Simulation summary

formula	case	method	remark	¹⁷O NMR quadrupolar coupling parameter C_Q [MHz]
low-density a-InGaZnO4 (ρ = 5.24 g/cm³)	O atom (bonded to 1 In and 2 Zn; 3.00 Å from the defect) at an O vacancy holding one H (charge +1; as H on metal; the missing O was bonded to 2 Ga and 1 Zn; nearest metals Ga at 1.8 Å, Zn at 2.0 Å, Ga at 2.7 Å, Zn at 3.1 Å and Zn at 3.6 Å)	LAK on r²SCAN geometries	such values missed their lab check; a learned potential made the glass	4.23